First-principles data

When the recoil ejection of H2O from the surface of amorphous SiO<sub>2</sub> with free surface OH in reconstructed form, with HCl added at 2.8 per nm² (single trajectory, 1.018 eV kick to the whole H<sub>2</sub>O along the outward normal, not covalently bound, O 0.83 Å below the topmost atom, 1.45 nm² surface cell at 0 K) is calculated with r2SCAN molecular dynamics (remark: may be off, as the trajectory didn't conserve energy well; a learned potential made the glass), the magnetization integrated over the atomic spheres of the H<sub>2</sub>O at 133.3 fs is 0.00 μ_B and the magnetization integrated over the atomic spheres of the H<sub>2</sub>O at 158.8 fs is 0.00 μ_B.